First-principles data

r2SCAN+rVV10 predicts that the reaction N (adatom) + P (top layer) → N (top layer) + P (adatom) (incorporation of an adatom) on bare InP(110) surface (1.47 nm² cell) (remark: includes a rearrangement of the surface) has an average bond length between N in the topmost layer and the host atoms of 2.08 Å.

r2SCAN+rVV10 gives a neutral N atom on C's site in clean 2×1-reconstructed diamond(001) (1.01 nm² cell) (remark: a carrier lies partly on the slab's underside; a structure isn't fully relaxed; includes a rearrangement of the surface; its electronic state is in doubt; the reference's carrier lies at the surface, so it depends on that one's depth) an average N–host bond length, third atomic layer, beneath a dimer row of 1.47 Å.

r2SCAN+rVV10 gives the reaction N (adatom) + Si (top layer) → N (top layer) + Si (adatom) (incorporation of an adatom) on clean silicon (001) 2×1 surface under an equibiaxial in-plane strain of +3.0% (2.51 nm² cell) (remark: a bare dimer is flat rather than buckled in some state; on this stretched face a flat dimer may be lower) a d_avg(N–host) for the N adatom's bonds of 1.64 Å.

r2SCAN+rVV10 gives a neutral N atom on As's site in GaAs (001) (clean, c(4x4) beta reconstruction) (1.28 nm² cell) an avg. N-host bond length (top atomic layer) of 1.93 Å, a mean length of the N atom's bonds to the host (in the second atomic layer (a fourfold site next to two anions)) of 2.07 Å, a mean length of the N atom's bonds to the host (in the second atomic layer (a threefold site next to one anion)) of 1.91 Å, a mean N–host nearest-neighbor distance in the fourth atomic layer of 2.02 Å, a mean N-host bond distance (N in the 6th atomic layer) of 2.06 Å and a mean length of the N atom's bonds to the host (in the eighth atomic layer) of 2.05 Å.